First-principles data

At the MACE-MPA-0 (machine-learned potential) level, TiW3Al2C2 (P-3m1) (P-3m1 order with 0% unlike pairs) shows an energy of formation of -0.22 eV/atom.

According to PW91, ZnAg2Ge (Fm-3m, cubic) has an energy of formation of 0.15 eV/atom.

According to TPSS, MnCo3PtNi3 (P-4m2) (remark: doubtful: it includes the strain energy of another functional's geometry) has an energy of formation of -0.01 eV/atom.

According to DFT-PBE, SrCaScTcO6 (F-43m) (remark: doubtful: it includes the strain energy of another functional's geometry) has an energy of formation of -2.59 eV/atom.

At the PBE+D3(BJ) level, HgAgBrI (P3m1, trigonal) shows an energy of formation of -0.24 eV/atom.

At the DFT-PBEsol level, TlHClF (Ima2) shows an energy of formation of -1.28 eV/atom.

At the DFT-r2SCAN level, LaAlNb2O8 (Cm, monoclinic) shows an energy of formation of -3.09 eV/atom.

According to PET-OMat-S (machine-learned potential), pentamolybdenum trisilicide (Mo5Si3) (P6_3/mcm, hexagonal) has an energy of formation of -0.28 eV/atom. When Mo5Si3 (I4/mcm) is measured, the formation enthalpy is -285 kJ/mol (298 K).

At the MACE-MPA-0 (machine-learned potential) level, SrSnS3 (P6_3/mmc, hexagonal) shows an energy of formation of -0.90 eV/atom.

At the rev-vdW-DF2 level, trigonal iridium ditelluride shows an energy of formation of -0.23 eV/atom.

According to DFT-PBEsol, PdNi3Al4 (P4/mmm, tetragonal) has an energy of formation of -0.72 eV/atom.

According to DFT-PBEsol, In2AlP3 (Cc, monoclinic) has an energy of formation of -0.32 eV/atom.